DFT results

PBEsol (partly with r²SCAN force constants) + T-matrix and Boltzmann transport predicts that antimony at the indium position in ZnInGaO<sub>4</sub> (indium gallium zinc oxide) (space group No. 160) (modeled as ordered, q = +2 defects at 1E20/cm³, no phonon scattering by electrons or holes) (remark: the same calculation in r2SCAN missed its lab check on dopants that give free carriers; the real, disordered material conducts heat much less well) has a mean inverse phonon lifetime at 1 THz from the defect mass difference alone of 0.0011 ns⁻¹ and a mean inverse phonon lifetime at 3 THz from the defect mass difference alone of 0.70 ns⁻¹.